{"compound": "formation of Mo(N(CH3)2)Cl4 and Al(N(CH3)2)2Cl from MoCl5 and Al(N(CH3)2)3 via gas-phase ligand exchange", "method": "PBE0-D3(BJ)//ωB97X-D3(BJ)", "remark": "not checked against measurements", "reaction enthalpy at 298 K [kJ/mol]": -122.1}
{"compound": "protolysis reaction GaF3(g) + CH3CH(CH3)OH(g) → Ga(CH3CH(CH3)O)F2(g) + HF(g)", "method": "PW6B95-D3(BJ)//ωB97X-D3(BJ)", "reaction enthalpy at 298 K [kJ/mol]": 10.2}
{"compound": "the gas-phase protolysis Ni(acac)2 + (CH3)3CNH2 → Ni((CH3)3CNH)(acac) + Hacac", "system": "Hacac: acetylacetone (enol), acac: acetylacetonate", "method": "PW6B95-D3(BJ)//ωB97X-D3(BJ)", "remark": "the same calculation in ωB97M-V missed its lab check on transition metals' reaction enthalpies; a ground state's spin is unsure", "reaction enthalpy at 298 K [kJ/mol]": 113.9}
{"compound": "gas-phase formation of Sc(CH3O)3 and HBr from Sc(CH3O)2Br and CH3OH by protonolysis", "method": "PW6B95-D3(BJ)//ωB97X-D3(BJ)", "remark": "the same calculation in ωB97M-V missed its lab check on transition metals' reaction enthalpies", "reaction enthalpy at 298 K [kJ/mol]": 48.9}
{"compound": "gas-phase protolysis Ta(N(CH3)2)5 + CH3CH(CH3)OH → Ta(CH3CH(CH3)O)(N(CH3)2)4 + HN(CH3)2", "method": "r²SCAN-D4//ωB97X-D3(BJ)", "remark": "the same calculation in ωB97M-V missed its lab check on transition metals' reaction enthalpies", "reaction enthalpy at 298 K [kJ/mol]": -66.6}
{"compound": "gas-phase protolysis Ru(dmpd)2 + HI → Ru(dmpd)I + Hdmpd", "system": "Hdmpd: 2,4-dimethyl-1,3-pentadiene, dmpd: 2,4-dimethylpentadienyl", "method": "PBE0-D3(BJ)//ωB97X-D3(BJ)", "remark": "the same calculation in ωB97M-V missed its lab check on transition metals' reaction enthalpies", "reaction enthalpy at 298 K [kJ/mol]": 48.8}
{"compound": "the gas-phase protolysis GeH4 + HN(CH3)2 → GeH3N(CH3)2 + H2", "method": "PW6B95-D3(BJ)//ωB97X-D3(BJ)", "reaction enthalpy at 298 K [kJ/mol]": 12.7}
{"compound": "the gas-phase ligand exchange TaH3Cp2 + AlH3 → TaH4Cp + AlH2Cp", "method": "PBE0-D3(BJ)//ωB97X-D3(BJ)", "remark": "not checked against measurements", "reaction enthalpy at 298 K [kJ/mol]": 188.0}